DFT results

* intermetallic CoRh₃Fe₂Ga₂ [Fmmm]: HSE06 total magnetic moment per atom 1.25 μ_B/atom
* MnGaGe (manganese gallium germanide) [Fmmm]: vdW-DF-cx (remark: doubtful: the result may owe much to the strain of another method's geometry) total magnetic moment per atom 0.73 μ_B/atom [experiment: MnGaGe (Cu2Sb type, P4/nmm): saturation moment per atom 0.553 μB]
* β-TiBr3 [P63/mcm], at 1 GPa: MS-PBEl (remark: doubtful: the k-mesh, or the interpolation on it, may be too coarse) total magnetic moment per atom 0.04 μ_B/atom
* FeAuF₆ (iron gold fluoride) [R3̄], +1.6% (101̄0) biaxial strain, out-of-plane dimension fixed: HSE06 total magnetic moment per atom 0.38 μ_B/atom